## CoVBr$_6$ (C2/m)
r²SCAN+U+rVV10 results
d$_{NN}$(V–Br): 2.47 Å
d$_{NN}$(Co–Br): 2.55 Å